Compound & Symmetry & Case & Method & Remark & Result \\
\hline
O(2×1)/Mo(110) with threefold-hollow adsorption at θ_O = 0.5 & - & N atom (bonded to 2 C and Hf, and to Mo of the surface) of intact adsorbed Hf(NMe2)4, adsorbed at an areal density of 0.89/nm² & r2SCAN ΔSCF on r2SCAN+rVV10 geometries & not checked against measurements; partly dissociated, with a bond stretched by over 18%; at best metastable, as a reacted form is lower & core-level N 1s binding-energy shift (relative to N bonded to 2 C and Hf in gaseous Hf(NMe2)4, after adding the adsorbate-free surface's work function) 0.32 eV; initial-state part of the N 1s shift (relative to N bonded to 2 C and Hf in gaseous Hf(NMe2)4, after adding the adsorbate-free surface's work function) 2.45 eV; final-state (screening) part of the N 1s shift (relative to N bonded to 2 C and Hf in gaseous Hf(NMe2)4, after adding the adsorbate-free surface's work function) -2.13 eV \\
cubic triniobium aluminide (Nb₃Al) & Pm3̄n, no. 223 & off-center O on Nb's site & r2SCAN + defect scattering theory & not checked against measurements; the lattice has imaginary phonons in one or more functionals; may not be converged with the cell's size; may depend on the cell's size & residual resistivity in the dilute limit 54.5 μΩ cm per at.% \\
one nickel atom incorporated on the cobalt sublattice of CoSi at 0.9 Å below the Co/Si-terminated (100) face & - & - & BEEF-vdW on rescaled rev-vdW-DF2 geometries & the same calculation in rev-vdW-DF2 missed its lab check on pure metals; the clean slab may be magnetic & substitution energy (Ni taken from ferromagnetic solid Ni, Co returned to ferromagnetic solid Co) 0.00 eV \\
adsorbate-free Si(100) with tilted dimers in a p(2×2) arrangement & - & band of the symmetric C-H stretch of CH2 bonded to C and N (the higher in wavenumber of 2 such; one mode per cell) at the reacting site after the step Hf(NEtMe)4 → Hf(NEtMe)3* + NEtMe*, 1.2 nm² surface cell & PBEsol & the product may have lower forms & harmonic wavenumber 2862 cm-1 \\
In-Ga-Zn oxide (amorphous, 2:1:1 metal atomic ratio) & - & O atom (bonded to 1 In and 2 Ga at 1.89 to 2.05 Å), undefected host, quenched structure no. 4 & LAK on r2SCAN geometries & such values missed their lab check; a learned potential made the glass & quadrupole coupling C_Q of ¹⁷O 3.64 MHz \\
α-gallium sesquioxide & R3̄c, no. 167 & interstitial aluminum atom, under the most favourable growth conditions for the dopant, Δμ_Al = -3.27 eV relative to the elemental phase & r2SCAN with HSE06 band edges & a lower state may be missing; an unsure finite-size correction; not checked against measurements & formation energy with Fermi level at valence band top (charge +3) -7.11 eV; formation energy with Fermi level in mid gap -0.15 eV \\
amorphous InGaZnO₄ with a low mass density of 5.53 g cm⁻³ & - & Ga atom (bonded to 4 O; to 5 O without the defect; 2.07 Å from the defect) at an O vacancy holding one H (charge +1; as H on metal; the missing O was bonded to 3 Ga and 1 Zn; nearest metals Ga at 2.1 Å, Zn at 2.2 Å, Ga at 2.4 Å, Ga at 2.5 Å and Ga at 3.1 Å) & HSE06 on r2SCAN geometries & such values missed their lab check; a learned potential made the glass; the structure isn't a minimum in HSE06 & quadrupole coupling C_Q of ⁷¹Ga -11.8 MHz \\
germanium (Ge) & - & tungsten substitutional, each chemical potential set to the energy per atom of the pure element & r2SCAN with HSE06 band edges & an unsure finite-size correction; not checked against measurements & formation energy with Fermi level in mid gap 3.43 eV; most stable charge with Fermi level in mid gap 0.00 e \\
P21/c monoclinic phase of ZrO₂ with Ca dopants on 3.12% of cation sites and Nb co-dopants on 6.25% & - & zero external stress, random alloy modelled by one Zr₂₉Nb₂CaO₆₄ SQS & HSE06 & not checked against measurements & computed band gap (counting any defect levels) 4.65 eV \\
amorphous Si₃N₄ surface with 4.3 NH₂ nm⁻² and 4.3 NH nm⁻² & - & reaction [C2H3O2]* + Hf(NO3)4 → NO3* + [C2H3O2]Hf(NO3)3 at a full inhibitor layer of acetic acid (bound by AcOH + NH2* → C2H3O2* + NH3; 4.3 per nm²), lateral cell area 1.16 nm², under 10 Pa of gas & transition-state theory on ωB97M-V//r2SCAN+rVV10 & not checked against measurements; from a constrained structure, not a true saddle; its edge-sharing tetrahedra may be unusually reactive; one patch of a glass that a learned potential made; the slab has a lower form; with estimated vibrations & log10 of the net rate per site in s⁻¹, ignoring competing reactions (150 °C) -19.3; log10 of the net rate per site in s⁻¹, ignoring competing reactions (250 °C) -16.3; log10 of the net rate per site in s⁻¹, ignoring competing reactions (350 °C) -14.2 \\
rutile germanium(IV) oxide & - & vacancy on O's site, charge state +2, free-carrier scattering neglected, defect concentration 1 × 10²⁰ cm⁻³, directionally averaged & r2SCAN + T-matrix and Boltzmann transport & this method missed its lab check on dopants that give free carriers; the defect's scattering is probably a little low; a lower structure may have been missed; this charge state may not be the stable one & lattice thermal conductivity at 200 K 66.1 W/(m K); lattice thermal conductivity at 400 K 31.1 W/(m K); lattice thermal conductivity at 600 K 20.6 W/(m K) \\
perovskite CaTiO₃ with 2 Ca replaced by La and 2 Ti by Sc in a supercell of 8 formula units & - & single SQS, relaxed to zero stress & PBEsol & not checked against measurements; the perovskite cell's tilts and polarity may come from its cation order & energy relative to 0.75 perovskite CaTiO3 + 0.25 perovskite LaScO3 57.5 meV per formula unit \\
dissociation step cyclo[CH(O)CHCHCHCHCH]_ads → C₆H₆_ads + O_ads on the Ru(101̄1) slab & - & - & RPBE//rev-vdW-DF2 & - & activation barrier from the adsorbed reactant 0.48 eV \\
orthorhombic Rh₂Si & Pnma, no. 62 & vacancy on the rhodium sublattice, Rh site, Wyckoff 4c, nearest neighbor Si, dNN = 2.39 Å & LAK + defect scattering theory & not checked against measurements & residual resistivity in the dilute limit (averaged over directions) 39.4 μΩ cm per at.% \\
quartz (silicon(IV) oxide) & P3₂21, no. 154 & sulfur incorporated on the oxygen sublattice, spin magnetic moments of 0 and 1 μB in charge states +2 and +1, respectively & DD-r2SCAN & it has rearranged away from the named sites; the same atoms are lower as another defect & mass-weighted displacement ΔQ between the charge states (+2/+1) 9.56 amu^½ Å; largest displacement of an atom between the charge states (+2/+1) 0.77 Å \\
C/β-Mo₂N(001) (atomic adlayer, Mo/N-terminated substrate) & - & supercell area of 1.08 nm² & RPBE//rev-vdW-DF2 & not checked against measurements; the surface itself rearranges; may be far too high, as forms that rebuild the surface were set aside & mean formation energy per adsorbate (8.3 per nm², against CH4(g) and H2(g)) 1.57 eV; mean formation energy per adsorbate (9.3 per nm², against CH4(g) and H2(g)) 1.66 eV; mean formation energy per adsorbate (11.1 per nm², against CH4(g) and H2(g)) 2.09 eV \\
Rh(111) with adsorbed TiBr₄ and no other surface species or termination layer & - & molecular adsorption, coverage 1.01 nm⁻² & r2SCAN+rVV10 & partly dissociated, with a bond stretched by over 18% & deformation energy of the surface 0.27 eV; deformation energy of the adsorbate 3.91 eV; interaction energy of the deformed adsorbate and surface -8.05 eV; nonlocal dispersion term of the adsorption energy -1.02 eV; zero-point energy change on adsorption 0.00 eV; highest harmonic wavenumber of the adsorbate 301 cm-1 \\
4H-carborundum & - & fluorine incorporated on the carbon sublattice paired with an interstitial fluorine atom, 4H polytype, charge +1, spin 1/2, on the quasi-cubic site of C, about C1 symmetry, nucleus: C with 4 Si at 1.88 to 1.89 Å, 6.52 Å from the atom with the most spin & r2SCAN on HSE06 geometries & probably depends on the cell's size; in a test radical the isotropic part was over 25% off the all-electron value & isotropic ¹³C hyperfine coupling a 17.9 MHz; axial ¹³C hyperfine coupling b (A∥ = a + 2b) 0.80 MHz \\
Sb-doped wurtzite AlN with Sb on 33.3% of cation sites & - & fully relaxed, single Al₃₂Sb₁₆N₄₈ SQS, single domain & LDA & the same calculation in r2SCAN+rVV10 missed its lab check; the gap is narrow, which makes responses unsure; functionals disagree widely & piezoelectric constant d33 5.4 pm/V; piezoelectric constant d33,f of a clamped film (along c) 4.97 pm/V \\
SiO₂/Si(001) (model 3) & - & Si atom (bonded to 1 H at 1.59 Å and 3 Si at 2.31 to 2.33 Å; bonded to the added H; 7.4 Å into the Si from the interface) at interstitial H (charge +1; 8.3 Å into the Si from the interface) in a stack & HSE06 ΔSCF & atoms' shifts narrowly missed their lab check; one small model of the interface; the frozen core made Si's shifts 12% too large in test molecules & core-level Si 2p binding-energy shift (relative to the same atom without the defect) 1.10 eV \\
unsupported (112) thin film of I41/amd anatase TiO₂ with a thickness of 6 metal-atom layers & - & 29 Å² surface cell, 1 O swapped for NH on each of the top and bottom faces & r2SCAN on r2SCAN+rVV10 geometries & not checked against measurements; sensitive to the arrangement of H & magnitude of the difference between its faces' vacuum levels 0.01 eV \\
bare NiAl (110) substrate & - & Cl atom (in Cl4W; bonded to W, and to Al of the surface; one of 4 alike) of reacted WCl6 (split into Cl4W (on Al and Ni) and 2 × Cl (on Al and Ni)), adsorbed at an areal density of 1.08/nm² & RPBE ΔSCF on r2SCAN+rVV10 geometries & its lab check passed, but had no case like this; other products may be lower & core-level Cl 2p3/2 binding energy (from the Fermi level, calibrated to one measured line) 198.87 eV \\
In-Ga-Zn oxide (amorphous, 1:3:6 metal atomic ratio) & - & O atom (bonded to 1 In, 1 Ga and 2 Zn; 3.96 Å from the defect) at interstitial H (charge -1; as H on metal; nearest metals Zn at 1.7 Å, In at 1.9 Å, Zn at 2.8 Å, Zn at 2.9 Å and Zn at 3.2 Å) & r2SCAN & not checked against measurements; a learned potential made the glass; usually not the lowest form at this charge; without the cell's charged background, about 0.2 eV higher per unit of positive charge; with the core hole its sign may differ & initial-state O 1s binding-energy shift (relative to its element's mean in the defect-free film) -0.56 eV; initial-state O 1s binding-energy shift (relative to the same atom without the defect) -0.10 eV \\
the gas-phase dissociation AlClBr → AlCl + Br & - & - & r2SCAN-D4//ωB97X-D3(BJ) & not checked against measurements & bond dissociation energy at 0 K 2.70 eV \\
GaN(10-10), with one NH2 on each top Ga and one H on each top N & - & reaction N-H* + N-GaMe2* → (N)2GaMe* + CH4 (later ligand exchange; following N-H* + GaMe3 → N-GaMe2* + CH4; the grafted Ga is bonded to one N and one NH2 of the surface), 0.99 nm² cell & r2SCAN+rVV10 & - & Bader charge of the reacting N atom at the transition state -1.27 e; Bader charge of the reacting H atom at the transition state 0.40 e; Bader charge of the reacting Ga atom at the transition state 1.53 e; Bader charge of the reacting C atom at the transition state -0.44 e \\
bulk Cu2O & Pn-3m & etch reaction 1/2 Cu2O(s) + CH3COOH(g) → Cu(CH3COO)(g) + 0.5 H2O(g) & rev-vdW-DF2//r2SCAN+rVV10 & only r2SCAN+rVV10 has a lab check's verdict & overall reaction energy per atom removed 2.31 eV \\
gas-phase reaction Si(CH3)3(OCH3) + Si(O)(OSiH3)3 → Si(CH2)(CH3)2(OCH3) + Si(OH)(OSiH3)3 & - & second reactant: a molecular model of a non-bridging oxygen, which is an Si-O radical; surface modeled: silica & transition-state theory with Eckart tunneling on PBE0-D3(BJ)//ωB97X-D3(BJ) & not checked against measurements; overstated, as the saddle lies below the reactants & log10 of the rate constant in cm³ molecule⁻¹ s⁻¹ (100 °C, high-pressure limit) -13.7; log10 of the rate constant in cm³ molecule⁻¹ s⁻¹ (200 °C, high-pressure limit) -14.5; log10 of the rate constant in cm³ molecule⁻¹ s⁻¹ (300 °C, high-pressure limit) -15.0; log10 of the rate constant in cm³ molecule⁻¹ s⁻¹ (400 °C, high-pressure limit) -15.3 \\
aqueous conversion of [Sb(NO3)(OH)2(H2O)2] (distorted square pyramidal, singlet, ligand bound by 1 O) to [Sb(NO3)(OH)2] (trigonal pyramidal, singlet, ligand bound by 1 O) & - & balanced by liquid water; ligand, in any protonation state: nitrate & PBE0-D3(BJ)/SMD//B3LYP-D4 with no outer waters & not checked against measurements & standard Gibbs energy change at 25 °C -16.7 kJ/mol \\
orthorhombic germanium(II) selenide & - & interstitial zinc atom & DD-RSH-CAM & - & distance from the Zn atom to its nearest neighbour, Se (charge +2) 2.45 Å; distance from the Zn atom to its nearest neighbour, Se (charge 0) 2.46 Å \\
Zn-Ti codoped zincblende Al₀.₆₇Sc₀.₃₃N with 4.17% and 4.17% of the cations replaced, respectively & - & zero external stress, random alloy modelled by one Al₂₈Sc₁₆Ti₂Zn₂N₄₈ SQS & r2SCAN+rVV10 & - & effective coordination number of Al 4.0; mean bond length of Al 1.911 Å; effective coordination number of Sc 4.0; mean bond length of Sc 2.072 Å; effective coordination number of Zn 4.0; mean bond length of Zn 2.041 Å \\
InF3(01-12) & - & ligand transfer F* + BCl3 → Cl* + BFCl2, which hands Cl to a top In atom (originally bonded to 6 F; already with 1 Cl in place of as many F), 1.17 nm² cell & r2SCAN+rVV10 & this method missed its lab check on barriers & activation barrier (from the adsorbed state) 0.93 eV; transition-state energy (relative to the separated reactants) -0.13 eV; reverse barrier (from the adsorbed products) 1.94 eV; overall barrier (largest rise from any state to a later one, desorption included) 1.48 eV \\
Ti-doped Σ7 (321)[1̄11] symmetric tilt grain boundary in fcc Cu & - & replacing copper 1.1 Å from the grain-boundary plane, one solute atom for every 0.96 nm² & r2SCAN & this method missed its lab check & segregation energy from a substitutional site in bulk Cu (negative if bound) -0.26 eV \\